First-principles data

At the DD-PBE0 on HSE06 geometries level, Ge on Al's site next to a vacancy of Al in alpha-Al2O3 (space group R-3c) (charge 0, spin 1, about C1 symmetry, nucleus: Al with 6 O at 1.79 to 2.04 Å, 1.94 Å from the atom with the most spin, mean of 2 alike) (remark: the ground state is unsure) shows a quadrupole coupling eQVzz/h of ²⁷Al of -2.97 MHz and a net spin on the atom (in its Voronoi cell) of -0.006 electrons.